| Crystal | Space group | System | Theory | Frequency below which heat is carried in 100 nm grains (50%) [cm-1] | Frequency below which heat is carried in 100 nm grains (90%) [cm-1] |
|---|---|---|---|---|---|
| NaPr₂OsO₆ | P2₁/c | calculated at 600 K | r2SCAN | 57 | 154 |